{"formula": "AuAsO4", "sg": "C2/c", "xc": "r2SCAN+D3(BJ)-ATM", "maximum zone-centre vibrational frequency of the computational cell [cm-1]": 866.4}